## a regular Si-Si bond near the interface of SiO2 on Si0.75Ge0.25(001) strained to Si, 1.6 Å into the Si0.75Ge0.25 from interface 1, total charge +1, reaction: Si-H-Si → Si-Si + H on a nearby anion
r2SCAN + harmonic transition-state theory results
remark: one path at one site in one model; the products have a lower arrangement; only H's modes are counted; no tunnelling; not checked against measurements
hydrogen/deuterium rate ratio of the back reaction at 125 °C: 4.9
hydrogen/deuterium rate ratio of the back reaction at 400 °C: 2.7

## gaseous InMeCl, name: chloro(methyl)indium
ωB97M-V//ωB97X-D3(BJ) results
cation energy change on optimisation from the neutral molecule's geometry: -1.10 eV
ΔE_relax (anion, neutral geometry → anion geometry): -0.41 eV

## 4H-SiC, Mg_{Si} center, 4H polytype, charge state -2, C_3v symmetry
HSE06 at r2SCAN's lattice results
⟨d(Mg–C)⟩ over 4 C neighbors of the defect Mg: 2.085 angstrom

## gas-phase conversion of GeH4 to GeH3Cl via protonolysis by HCl with release of H2
PBE0-D3(BJ)//ωB97X-D3(BJ) results
ΔrH(298 K): -52.8 kJ/mol